Calculated properties

formula & space group & system & functional & remark & substitution energy [eV] \\
\hline
In3AuNi2Y3 & P31m & lanthanum-for-yttrium substitution, sublattice concentration 1/9 & SevenNet-l3i5 (machine-learned potential) & - & 0.1 \\
In3Te4 & R-3m & antimony-for-indium substitution (site 1 of 2), sublattice concentration 1/12 & DFT-r2SCAN & doubtful: it includes the strain energy of another functional's geometry & 0.9 \\
CuLaO3 & R-3c & sodium-for-lanthanum substitution, sublattice concentration 1/8 & DFT-PBEsol & - & 7.1 \\
TiLu2MgO6 & P2_1/c & scandium-for-titanium substitution, sublattice concentration 1/4 & r2SCAN+rVV10 & - & 2.4 \\
Co2NiAg & I4/mmm & Au substituting for Co, 1 in 18 & PET-OMat-S (machine-learned potential) & - & -0.2 \\
PtScRa2O6 & Fm-3m & nitrogen-for-oxygen substitution, sublattice concentration 1/24 & DFT-PBEsol & - & 4.0 \\
Ge6Si5C3 & Cm & boron-for-carbon substitution (next to 4 Ge), sublattice concentration 1/6 & PET-OMat-S (machine-learned potential) & - & -1.0 \\
URuSi & Pnma & Lu substituting for U, 1 in 8 & DFT-PBEsol & doubtful: the cells may be in different spin or electronic states, so their differences needn't come from the stated change & -0.7 \\
wurtzite-derived magnesium germanium nitride & - & bismuth-for-magnesium substitution, sublattice concentration 1/8 & DFT-PBEsol & - & 5.8 \\
Cd6S4SeTe & R3 & mercury-for-cadmium substitution (next to 3 S and 1 Se), sublattice concentration 1/12 & rMS-RPBEl & - & 1.0 \\
Ti2AlN & P63/mmc & Cr substituting for Ti, 1 in 16 & DFT-r2SCAN & - & 1.8 \\
MnCaF6 & Fm-3m & gallium-for-manganese substitution, sublattice concentration 1/4 & DFT-PBEsol & doubtful: two programs disagree under PBEsol & 1.7 \\
epsilon-Al8Fe5 & - & cobalt-for-iron substitution (12-fold site), sublattice concentration 1/10 & MACE-MPA-0 (machine-learned potential) & - & -0.3 \\
Hf3SSe3Te2 & P3m1 & chlorine-for-sulfur substitution, sublattice concentration 1/4 & r2SCAN+D3(BJ) & - & 0.3 \\
In7GaAs4Sb4 & Pm & P substituting for As (site 4 of 4), 1 in 8 & PET-OMat-S (machine-learned potential) & - & 0.1 \\
MoNbTaP3 & Amm2 & hafnium-for-niobium substitution, sublattice concentration 1/5 & DFT-HSE06 & - & -0.2 \\
Ga4NP3 & R3m & antimony-for-phosphorus substitution (site 2 of 3), sublattice concentration 1/12 & rMS-RPBEl & doubtful: it includes the strain energy of another functional's geometry & 1.6 \\
Ni3InSnSe2 & R-3m & P substituting for Se, 1 in 8 & DFT-PBEsol & - & -0.1 \\
palmierite-type Nb2Ba3O8 & - & antimony-for-niobium substitution, sublattice concentration 1/4 & DFT-HSE06 & doubtful: it includes the strain energy of another functional's geometry & 5.4 \\
K3H2GeNO3 & P-1 & silicon-for-germanium substitution, sublattice concentration 1/4 & SevenNet-l3i5 (machine-learned potential) & - & -3.1 \\
SnTi3 & Pm-3m & antimony-for-tin substitution, sublattice concentration 1/8 & DFT-PBEsol & - & -0.2 \\
Nb3S4 & P6_3/m & tin-for-niobium substitution, sublattice concentration 1/12 & r2SCAN+rVV10 & - & 3.7 \\
strontium tungsten oxide (SrWO4) & C2/c & lead-for-strontium substitution, sublattice concentration 1/4 & AM05 & doubtful: it includes the strain energy of another functional's geometry & 4.5 \\
Pb2NaO6I & P2_1/c & chlorine-for-oxygen substitution (site 1 of 3), sublattice concentration 1/24 & DFT (LDA) & doubtful: it includes the strain energy of another functional's geometry & 1.5 \\